Computed values

compound & space group & case & theory & average displacement of first-nearest-neighbor atoms away from the defect site [Å] & maximum host-atom displacement [Å] \\
\hline
In1 Sb5 Te9 & P1, triclinic & Sb_Te^× (site 5 of 9), supercell size: 30 atoms & r2SCAN+D3(BJ) & -0.083 & 0.120 \\
As5 Ga7 P2 & Cm, monoclinic & V_Ga^× (site 5 of 7), supercell size: 28 atoms & DFT (r2SCAN) & -0.196 & 0.214 \\
Al1 Hf9 In2 & P4/mmm, tetragonal & Al_In^×, supercell size: 24 atoms & DFT (r2SCAN) & -0.029 & 0.045 \\
Co2 Ni3 Pt1 & C2/m, monoclinic & V_Pt^×, supercell size: 36 atoms & DFT (PBEsol) & -0.065 & 0.079 \\
C3 Cr2 N5 Ti6 & P1, triclinic & V_C^× (site 2 of 3), supercell size: 32 atoms & DFT (r2SCAN) & 0.087 & 0.106 \\
CaInGe & P63/mmc & neutral Ca vacancy (next to 6 Ge), 36-atom cell & DFT (r2SCAN) & 0.014 & 0.106 \\
Ni3 Pt1 Sb4 Sr2 & P-4m2, tetragonal & V_Sb^× (site 2 of 3), supercell size: 30 atoms & DFT (r2SCAN) & 0.153 & 0.166 \\
Cd1 Cu2 Yb5 & I4/mcm, tetragonal & V_Yb^× (14-fold site), supercell size: 32 atoms & DFT (r2SCAN) & -0.031 & 0.188 \\